First-principles data

AlGa2Hf2 (space group C2/m, #12) was studied in r2SCAN meta-GGA, where its bare intraband plasma frequency ħω_p equals 3.47 eV, its smallest eigenvalue of the unscreened plasma frequency tensor equals 2.71 eV, its lowest plasmon frequency equals 16.58 eV, its absorptance averaged over the solar spectrum in the opaque limit equals 46 %, its visible transmittance T_vis at a film thickness of 10 nm equals 23 % and its energy width ΔE of the hyperbolic window equals 0.00 eV.
Within r2SCAN meta-GGA, Pd3Mg2Ca3 (space group P63/mcm, #193) is found to have a bare intraband plasma frequency ħω_p of 3.46 eV, a smallest eigenvalue of the unscreened plasma frequency tensor of 3.22 eV, a lowest plasmon frequency of 8.18 eV, a −ε1/ε2 at 633 nm of 1.5, an absorptance averaged over the solar spectrum in the opaque limit of 30 % and a visible transmittance T_vis at a film thickness of 10 nm of 50 %.
Within r2SCAN meta-GGA, AgCu3 (space group P4/nmm, #129) is found to have a bare intraband plasma frequency ħω_p of 8.62 eV, a smallest eigenvalue of the unscreened plasma frequency tensor of 8.29 eV, a −ε1/ε2 at 633 nm of 1.8, an absorptance averaged over the solar spectrum in the opaque limit of 18 %, a visible transmittance T_vis at a film thickness of 10 nm of 43 % and an energy width ΔE of the hyperbolic window of 0.00 eV.
AuPd3Y2Ge4 (space group P-4m2, #115) was studied in r2SCAN meta-GGA, where its bare intraband plasma frequency ħω_p equals 5.21 eV, its smallest eigenvalue of the unscreened plasma frequency tensor equals 4.74 eV, its lowest plasmon frequency equals 14.82 eV, its −ε1/ε2 at 633 nm equals 0.41, its absorptance averaged over the solar spectrum in the opaque limit equals 40 % and its visible transmittance T_vis at a film thickness of 10 nm equals 38 %.
Within r2SCAN meta-GGA, Au5AgPd6 (space group P2/m, #10) is found to have a bare intraband plasma frequency ħω_p of 6.03 eV, a smallest eigenvalue of the unscreened plasma frequency tensor of 5.72 eV, a lowest plasmon frequency of 23.76 eV, a −ε1/ε2 at 633 nm of 0.45, an absorptance averaged over the solar spectrum in the opaque limit of 35 % and a visible transmittance T_vis at a film thickness of 10 nm of 30 %.
InAgZr (space group P-6m2, #187) was studied in r2SCAN meta-GGA, where its bare intraband plasma frequency ħω_p equals 2.40 eV, its smallest eigenvalue of the unscreened plasma frequency tensor equals 1.94 eV, its lowest plasmon frequency equals 12.97 eV, its −ε1/ε2 at 633 nm equals 0.05, its absorptance averaged over the solar spectrum in the opaque limit equals 46 % and its visible transmittance T_vis at a film thickness of 10 nm equals 29 %.
Within r2SCAN meta-GGA, ZnPd5As (space group P4/mmm, #123) is found to have a bare intraband plasma frequency ħω_p of 4.92 eV, a smallest eigenvalue of the unscreened plasma frequency tensor of 4.65 eV, a −ε1/ε2 at 633 nm of 0.21, an absorptance averaged over the solar spectrum in the opaque limit of 38 %, a visible transmittance T_vis at a film thickness of 10 nm of 20 % and an energy width ΔE of the hyperbolic window of 0.00 eV.
Within r2SCAN meta-GGA, Ti4CuAu (space group P4/mmm) is found to have a bare intraband plasma frequency ħω_p of 3.10 eV, a smallest eigenvalue of the unscreened plasma frequency tensor of 2.34 eV, a lowest plasmon frequency of 13.92 eV, a −ε1/ε2 at 633 nm of 0.05, an absorptance averaged over the solar spectrum in the opaque limit of 40 % and a visible transmittance T_vis at a film thickness of 10 nm of 16 %.
Within r2SCAN meta-GGA, Sn2ZnAuBa2 (space group P-6m2, #187) is found to have a bare intraband plasma frequency ħω_p of 3.02 eV, a smallest eigenvalue of the unscreened plasma frequency tensor of 0.43 eV, a lowest plasmon frequency of 10.06 eV, a −ε1/ε2 at 633 nm of 0.18, an absorptance averaged over the solar spectrum in the opaque limit of 53 % and a visible transmittance T_vis at a film thickness of 10 nm of 42 %.
Rh2Nb5Ta (space group P-4m2, #115) was studied in r2SCAN meta-GGA, where its bare intraband plasma frequency ħω_p equals 3.80 eV, its smallest eigenvalue of the unscreened plasma frequency tensor equals 3.73 eV, its lowest plasmon frequency equals 10.48 eV, its −ε1/ε2 at 633 nm equals 0.15, its absorptance averaged over the solar spectrum in the opaque limit equals 33 % and its visible transmittance T_vis at a film thickness of 10 nm equals 11 %.
Within r2SCAN meta-GGA, LiPd7 (space group Fm-3m) is found to have a bare intraband plasma frequency ħω_p of 5.74 eV, a lowest plasmon frequency of 7.83 eV, a −ε1/ε2 at 633 nm of 1.1, an absorptance averaged over the solar spectrum in the opaque limit of 25 %, a visible transmittance T_vis at a film thickness of 10 nm of 27 % and a ⟨ε2^inter⟩ (800–2500 nm) of 48.
Ta2Ru3In (space group P4/mmm) was studied in r2SCAN meta-GGA, where its bare intraband plasma frequency ħω_p equals 3.35 eV, its smallest eigenvalue of the unscreened plasma frequency tensor equals 0.97 eV, its lowest plasmon frequency equals 16.52 eV, its absorptance averaged over the solar spectrum in the opaque limit equals 47 %, its visible transmittance T_vis at a film thickness of 10 nm equals 17 % and its energy width ΔE of the hyperbolic window equals 0.13 eV.
Ni6MgP4 (space group P-6m2, #187) was studied in r2SCAN meta-GGA, where its bare intraband plasma frequency ħω_p equals 3.40 eV, its smallest eigenvalue of the unscreened plasma frequency tensor equals 3.00 eV, its lowest plasmon frequency equals 20.56 eV, its −ε1/ε2 at 633 nm equals 0.05, its absorptance averaged over the solar spectrum in the opaque limit equals 45 % and its visible transmittance T_vis at a film thickness of 10 nm equals 35 %.
Within r2SCAN meta-GGA, Al5Ag6 (space group P1, #1) is found to have a bare intraband plasma frequency ħω_p of 5.67 eV, a smallest eigenvalue of the unscreened plasma frequency tensor of 5.04 eV, a lowest plasmon frequency of 11.66 eV, a −ε1/ε2 at 633 nm of 1.1, an absorptance averaged over the solar spectrum in the opaque limit of 22 % and a visible transmittance T_vis at a film thickness of 10 nm of 21 %.
Within r2SCAN meta-GGA, Ga5PdY3 (space group P-62m, #189) is found to have a bare intraband plasma frequency ħω_p of 2.68 eV, a smallest eigenvalue of the unscreened plasma frequency tensor of 2.53 eV, a lowest plasmon frequency of 14.17 eV, an absorptance averaged over the solar spectrum in the opaque limit of 46 %, a visible transmittance T_vis at a film thickness of 10 nm of 17 % and an energy width ΔE of the hyperbolic window of 0.00 eV.
NiSiSb (space group P21/c, #14) was studied in r2SCAN meta-GGA, where its bare intraband plasma frequency ħω_p equals 1.89 eV, its smallest eigenvalue of the unscreened plasma frequency tensor equals 1.67 eV, its lowest plasmon frequency equals 18.14 eV, its absorptance averaged over the solar spectrum in the opaque limit equals 41 %, its visible transmittance T_vis at a film thickness of 10 nm equals 11 % and its energy width ΔE of the hyperbolic window equals 0.00 eV.
Within r2SCAN meta-GGA, Al6Ca (space group P4/nbm, #125) is found to have a bare intraband plasma frequency ħω_p of 5.07 eV, a smallest eigenvalue of the unscreened plasma frequency tensor of 3.07 eV, a lowest plasmon frequency of 13.97 eV, a −ε1/ε2 at 633 nm of 0.10, an absorptance averaged over the solar spectrum in the opaque limit of 29 % and a visible transmittance T_vis at a film thickness of 10 nm of 11 %.
Within r2SCAN meta-GGA, In2Zn2CaSr (space group P-3m1, #164) is found to have a bare intraband plasma frequency ħω_p of 3.91 eV, a lowest plasmon frequency of 11.46 eV, a −ε1/ε2 at 633 nm of 0.42, an absorptance averaged over the solar spectrum in the opaque limit of 41 %, a visible transmittance T_vis at a film thickness of 10 nm of 30 % and an energy width ΔE of the hyperbolic window of 0.00 eV.
BaRh2GaSn (space group I4mm) was studied in r2SCAN meta-GGA, where its bare intraband plasma frequency ħω_p equals 3.58 eV, its smallest eigenvalue of the unscreened plasma frequency tensor equals 2.92 eV, its lowest plasmon frequency equals 11.73 eV, its absorptance averaged over the solar spectrum in the opaque limit equals 46 %, its visible transmittance T_vis at a film thickness of 10 nm equals 29 % and its energy width ΔE of the hyperbolic window equals 0.00 eV.
PrAuAl (space group Pnma) was studied in r2SCAN meta-GGA, where its bare intraband plasma frequency ħω_p equals 3.17 eV, its smallest eigenvalue of the unscreened plasma frequency tensor equals 2.76 eV, its lowest plasmon frequency equals 12.93 eV, its −ε1/ε2 at 633 nm equals 0.19, its absorptance averaged over the solar spectrum in the opaque limit equals 43 % and its visible transmittance T_vis at a film thickness of 10 nm equals 33 %.
Ba2CaPt4Sb3 (space group P-4m2) was studied in r2SCAN+rVV10, where its bare intraband plasma frequency ħω_p equals 3.48 eV, its smallest eigenvalue of the unscreened plasma frequency tensor equals 2.91 eV, its lowest plasmon frequency equals 12.27 eV, its absorptance averaged over the solar spectrum in the opaque limit equals 52 %, its visible transmittance T_vis at a film thickness of 10 nm equals 38 % and its energy width ΔE of the hyperbolic window equals 0.00 eV.
Rh7Sc3P4 (space group C2/m, #12) was studied in r2SCAN meta-GGA, where its bare intraband plasma frequency ħω_p equals 2.90 eV, its smallest eigenvalue of the unscreened plasma frequency tensor equals 2.39 eV, its lowest plasmon frequency equals 21.10 eV, its absorptance averaged over the solar spectrum in the opaque limit equals 46 %, its visible transmittance T_vis at a film thickness of 10 nm equals 21 % and its energy width ΔE of the hyperbolic window equals 0.00 eV.
r-Al2Ti was studied in r2SCAN meta-GGA, where its bare intraband plasma frequency ħω_p equals 3.40 eV, its smallest eigenvalue of the unscreened plasma frequency tensor equals 2.70 eV, its lowest plasmon frequency equals 16.69 eV, its absorptance averaged over the solar spectrum in the opaque limit equals 43 %, its visible transmittance T_vis at a film thickness of 10 nm equals 23 % and its energy width ΔE of the hyperbolic window equals 0.00 eV.
Within r2SCAN meta-GGA, AgVTi (space group I4/mmm, #139) is found to have a bare intraband plasma frequency ħω_p of 3.80 eV, a smallest eigenvalue of the unscreened plasma frequency tensor of 3.39 eV, a lowest plasmon frequency of 10.56 eV, a −ε1/ε2 at 633 nm of 0.08, an absorptance averaged over the solar spectrum in the opaque limit of 38 % and a visible transmittance T_vis at a film thickness of 10 nm of 17 %.